Computed values

r2SCAN+rVV10 predicts that the reaction O-Sn(NMe2)3* + OH → O-Sn(NMe2)2(OH)* + NMe2 (ligand's substitution by a radical; following O-H* + Sn(NMe2)4 → O-Sn(NMe2)3* + HNMe2; the grafted Sn is bonded to one O of the surface) on hydroxylated α-cristobalite SiO<sub>2</sub>(101) with 4.9 single silanols per nm² (1.63 nm² surface cell) (remark: not checked against measurements; an electron probably moves on adsorption; the saddle may be that of another motion; the surface has already gained unpaired spins) has a barrier height referenced to the adsorbed state of 0.34 eV and an effective energy barrier including the desorption step (largest climb from any state to any later state) of 0.87 eV.
HSE06-D3(BJ)//r2SCAN+rVV10 gives the reaction PH3(g) + H* → PH2* + H2(g) (exchange with a surface group; the two bonds swap partners) at a surface Si atom on hydrogen-terminated Si(111) surface (1.15 nm² surface cell) (remark: not checked against measurements) a barrier height referenced to the adsorbed state of 2.08 eV, a TS energy vs. separated reactants of 1.89 eV, an E<sub>b</sub>,rev referenced to the adsorbed products of 2.33 eV and an effective energy barrier including the desorption step (largest climb from any state to any later state) of 2.08 eV.
RPBE//r2SCAN+rVV10 predicts that the etch step (*N)ZrF3 + H2O(g) → *NH + ZrF3(OH)(g) (H2O breaking the last Zr-N back bond; once the site has reacted with 2 HF; Zr in place of the reacting Si atom; the site also has a dative bond to *NH2) on β-Si<sub>3</sub>N<sub>4</sub>(0001) with NH<sub>2</sub> and NH coverages of 6.0 and 6.0 nm⁻² (1.50 nm² surface cell) (remark: r2SCAN+rVV10 missed its lab check on barriers) has an E<sub>act</sub> (adsorbed reactants → TS) of 0.73 eV, an E<sub>TS</sub> (relative to separated reactants) of 0.70 eV, a reverse activation barrier with respect to the adsorbed final state of 1.06 eV and an overall E<sub>a</sub> (max. rise from any state to a later one, incl. desorption) of 0.73 eV.
ωB97M-V//r2SCAN+rVV10 gives the reaction Si-H* + SiH2Cl2 → Si-Cl* + SiH3Cl on Si0.5Ge0.5(100)-(2×1), with one H on each dimer atom (1.22 nm² cell) (remark: r2SCAN+rVV10 missed its lab check on barriers; one random arrangement of the alloy) a surface reaction barrier starting from the adsorbed state of 1.58 eV and an apparent activation energy relative to the separated reactants of 1.20 eV.
optB88-vdW//r2SCAN+rVV10 predicts that the reaction O-H* + HfI4 → O-HfI3* + HI on amorphous HfO2 with 6.7 OH per nm² (1.19 nm² cell) (remark: r2SCAN+rVV10 missed its lab check on barriers; one patch of a glass that a learned potential made) has a surface reaction barrier starting from the adsorbed state of 0.68 eV and an apparent activation energy relative to the separated reactants of -1.98 eV.